When ordered PdI₀.₅Cl₁.₅ (P1) is calculated with r2SCAN+rVV10, the DOS effective mass of electrons mde is 1.00 m_0, the lightest principal electron mass is 0.38 m_0, the m*e along the heaviest axis is 1.19 m_0, the energy of the next band above the CBM at the same k-point, relative to the CBM is 0.50 eV, the density of states effective mass of holes mdh is 1.48 m_0 and the mh* along the lightest direction is 0.65 m_0.

When Cd₃Sb₂S₄Br₄ (C2/m) is calculated with r2SCAN+D4, the DOS effective mass of electrons mde is 0.96 m_0, the minimum interband spacing to the next-higher band over near-edge electron states is 0.53 eV, the lightest principal electron mass is 0.24 m_0, the m*e along the heaviest axis is 7.52 m_0, the energy of the next band above the CBM at the same k-point, relative to the CBM is 0.78 eV and the density of states effective mass of holes mdh is 5.60 m_0.

When KCrHfS₄ (P2/m) is calculated with DFT-r2SCAN, the DOS effective mass of electrons mde is 2.51 m_0, the lightest principal electron mass is 0.29 m_0, the m*e along the heaviest axis is 20.64 m_0, the energy of the next band above the CBM at the same k-point, relative to the CBM is 0.12 eV, the density of states effective mass of holes mdh is 1.91 m_0 and the mh* along the lightest direction is 0.38 m_0.

When SrMn₂N₂ (I4/mmm) is calculated with DFT-r2SCAN, the DOS effective mass of electrons mde is 0.30 m_0, the lightest principal electron mass is 0.32 m_0, the m*e along the heaviest axis is 0.33 m_0, the energy of the next band above the CBM at the same k-point, relative to the CBM is 0.57 eV, the density of states effective mass of holes mdh is 1.86 m_0 and the mh* along the lightest direction is 1.16 m_0.